| crystal | space group | case | theory | remark | principal component of A(¹⁷O) with the smallest absolute value [MHz] | oxygen-17 hyperfine interaction tensor eigenvalue with the middle absolute value [MHz] | ¹⁷O HFC principal value Aii (greatest in magnitude) [MHz] | core contribution to the ¹⁷O Fermi contact term [MHz] |
|---|---|---|---|---|---|---|---|---|
| corundum (aluminium oxide) | - | La_Al-H_i associate, charge 0, spin 1/2, about C1 symmetry, nucleus: O with 3 Al at 1.82 to 1.94 Å, 1 H at 1.97 Å and 1 La at 2.15 Å, 1.97 Å from the atom with the most spin | HSE06 | this charge is never the stable one | -42.2 | -42.3 | -68.0 | 5.95 |
| baddeleyite-type hafnium dioxide | - | point defect Se_O, charge +3, spin 1/2, on the O site with 3 Hf at a mean 2.08 Å, about C1 symmetry, nucleus: O with 1 Se at 1.98 Å and 3 Hf at 2.13 to 2.24 Å, 1.98 Å from the atom with the most spin | HSE06 | this charge is never the stable one | -6.11 | -8.77 | -55.0 | 11.9 |
| rutile GeO2 | P42/mnm | Cu on Ge's site, charge 0, spin 3/2, about Cs symmetry, nucleus: O with 2 Ge at 1.84 to 1.86 Å and 1 Cu at 1.93 Å, 1.93 Å from the atom with the most spin | HSE06 | - | -13.3 | -13.3 | -40.6 | 7.12 |
| beta-gallia | - | point defect Os_Ga, charge +2, spin 3/2, on the Ga site with 6 O at a mean 2.00 Å, about Cs symmetry, nucleus: O with 2 Ga at 1.90 to 2.06 Å and 1 Os at 1.92 Å, 1.92 Å from the atom with the most spin, mean of 2 alike | HSE06 | - | -4.15 | 5.13 | -16.9 | 7.23 |